Calculated properties

| formula | symmetry | system | method | remark | result |
|---|---|---|---|---|---|
| 2H-MoSe2 | - | I_Se | HSE06 hybrid DFT | not converged with the cell's size; this method missed its lab check on levels | zero phonon line (hole capture at charge 0) 0.94 eV; relaxation energy (hole capture at charge 0) 0.12 eV; mean phonon energy (hole capture at charge 0) 28 meV; lower bound on the Huang Rhys factor (hole capture at charge 0) 4.4; classical barrier to nonradiative capture (hole capture at charge 0) 1.37 eV; emission peak if radiative (hole capture at charge 0) 0.82 eV |
| gaseous AlCl(NHtBu) | - | name: (tert-butylamido)chloroaluminium | binary-encounter-Bethe (BEB) theory on G0W0 levels//ωB97X-D3(BJ) | not checked against measurements | electron-impact ionization rate coefficient (Maxwellian electrons, kT = 2 eV) 6.5e-16 m³/s; electron-impact ionization rate coefficient (Maxwellian electrons, kT = 3 eV) 4.8e-15 m³/s; electron-impact ionization rate coefficient (Maxwellian electrons, kT = 5 eV) 3e-14 m³/s; electron-impact ionization rate coefficient (Maxwellian electrons, kT = 10 eV) 1.5e-13 m³/s |
| α-Al2O3 | - | nearest-neighbor V_Al–Ga_Al pair, charge -1, spin 1, about C1 symmetry, nucleus: Ga with 6 O at 1.81 to 2.19 Å, part of the defect, 6.56 Å from the atom with the most spin | PBEsol on HSE06 geometries | the isotropic part lacks core polarization | isotropic ⁶⁹Ga hyperfine coupling a -4.57 MHz; axial ⁶⁹Ga hyperfine coupling b (A∥ = a + 2b) 0.48 MHz |
| van der Waals heterobilayer of ZnCl2 (CdI2 structure) on HfS2, antiparallel, in AbC BaC stacking | - | stacking written from the bottom layer up, anion sites capitalized, lattice mismatch fully accommodated by strain | DFT-LDA | not checked against measurements | energy relative to AbC AcB stacking 11.69 meV per unit cell; interlayer spacing between the facing atomic planes 2.988 Å; electrostatic potential step (vacuum above minus below) 64.9 mV; interlayer shear mode of rigid layers 13.2 cm-1; interlayer breathing mode of rigid layers 33.8 cm-1 |
| α-cristobalite SiO2(101) with 4.9 single silanols per nm² | - | C atom (in C13H17O4Zr; bonded to 3 H and O) of the adsorbed product of the step O-Zr(MeCp)2(OMe)* + O3 → O-Zr(MeCp)(OMe)(MeCpO3)* (earlier: Zr(MeCp)2Me(OMe) binds at O-H and loses Me as CH4), coverage 0.61 per nm² | PBEsol ΔSCF on r²SCAN+rVV10 geometries | not checked against measurements; the product may have lower forms | core-level C 1s binding-energy shift (relative to C bonded to 3 H and O in gaseous Zr(MeCp)2Me(OMe)) 0.61 eV |
| the gas-phase reaction TiCpCl3 → TiCl3 + Cp | - | - | ωB97M-V//PBE0-D3(BJ) | not checked against measurements; unsure, as CCSD(T) disagrees | Gibbs energy of reaction at 700 K and 1 bar 154 kJ/mol |
| layered hexagonal phase of AlN containing strontium at 12.5% and zirconium at 12.5% of the cation sites, constrained to stay flat | - | fully relaxed Al36Sr6Zr6N48 supercell, one special quasi-random structure | DFT-LDA | not checked against measurements | lattice constant a 3.496 Å; lattice constant c 4.255 Å |
| bare Au(111) | - | band of the skeletal bend at N bonded to two Au and two C (mixed with the antisymmetric Au-N stretch of N bonded to two Au and two C; the lower in wavenumber of 2 such; one mode per cell) at the reacting site after the step SiMe3(NMe2) → SiMe3* + NMe2*, 1.2 nm² cell | r²SCAN+rVV10 | the real surface's full reconstruction is left out; the product may have lower forms | share of the named motion in the band 45 % |
| 2H-MoS2 (space group P63/mmc) with Ti replacing 4.17% of the Mo atoms (7.7×10²⁰ cm⁻³) | - | layered bulk crystal, periodic neutral dopants, pristine r2SCAN+rVV10 cell, no SOC | HSE06 on r²SCAN+rVV10 geometries | not checked against measurements | shift on doping of the lowest level into which the conduction band edge splits 0.007 eV; spectral weight of the lowest level into which the conduction band edge splits 33 %; shift on doping of the second-lowest level into which the conduction band edge splits 0.062 eV; spectral weight of the second-lowest level into which the conduction band edge splits 48 %; shift on doping of the third-lowest level into which the conduction band edge splits 0.131 eV; spectral weight of the third-lowest level into which the conduction band edge splits 14 % |
| Br adsorbed on clean Nb(110), coverage 1.1 nm⁻² | - | reaction Br(g) → Br(surface), 0.92 nm² supercell | r²SCAN+rVV10 | this method missed its lab check | mean reaction energy (from zero up to this coverage) -4.72 eV |
| adsorbate-free Ir(111) surface | - | ordered monolayer of the amine C10H6F17N (R-NH2 → RNH2*, R = 1H,1H,2H,2H-perfluorodecyl), surface density 2.62 molecules per nm², 1 in each cell | r²SCAN+rVV10 on rev-vdW-DF2 geometries | not checked against measurements; a thicker slab probably binds a little more strongly | reaction energy per molecule (from the uncoated surface and the gas, negative if favourable) -2.35 eV |
| aminated monoclinic HfO2(001) covered with bridging NH2 (3.8 per nm²) and bridging OH (3.8 per nm²) | - | band of the bend of NH bonded to two Hf and Si (mixed with the Si-N stretch of NH bonded to two Hf and Si; rock of CH3 bonded to Si; the lower in wavenumber of 2 such; 2 modes per cell) at the reacting site after the step N-H* + SiMe3(NMe2) → N-SiMe3* + HNMe2, 1.1 nm² surface cell | rev-vdW-DF2 | not checked against measurements; the product may have lower forms | infrared intensity (per cell, field normal to the surface) 20 km/mol |
| wurtzite AlN | P63mc | Ga on Al's site next to Ge on Al's site, charge 0, spin 1/2, about Cs symmetry, nucleus: Al with 4 N at 1.86 to 1.89 Å, 3.19 Å from the atom with the most spin | r²SCAN on HSE06 geometries | this charge is never the stable one; the isotropic part lacks core polarization | isotropic ²⁷Al hyperfine coupling a 21.9 MHz; axial ²⁷Al hyperfine coupling b (A∥ = a + 2b) 2.06 MHz |
| amorphous In-Zn-O with In:Zn = 2:1 | - | Zn atom (bonded to 4 O; 2.43 Å from the defect) at interstitial H (charge +1; as a hydroxyl; nearest metals Zn at 2.4 Å, In at 2.6 Å, In at 2.8 Å, In at 2.9 Å and In at 3.0 Å) | HSE06 on r²SCAN geometries | such values missed their lab check; a learned potential made the glass; the structure isn't a minimum in HSE06 | quadrupole coupling C_Q of ⁶⁷Zn -19.0 MHz |
| FeCl2 surface with (10-14) orientation | - | reaction Fe* + 2 Cl* + 2 CO(g) → Fe vacancy + FeCl2(CO)2(g) at a top Fe atom (originally bonded to 5 Cl), 1.50 nm² supercell | RPBE//r²SCAN+rVV10 | not checked against measurements; includes a rearrangement of the surface; its electronic state is in doubt; the vacancy's form may be peculiar to r2SCAN+rVV10 | overall reaction energy per atom removed -1.16 eV |
| zinc-blende GaAs | #216 | vanadium substitutional on Ga, S = 1 center with charge 0, pseudo-Td symmetry | DD-PBE0 on HSE06 geometries | - | net spin on all the As atoms -0.19 electrons; net spin on all the Ga atoms 0.07 electrons; net spin on all the V atoms 2.11 electrons |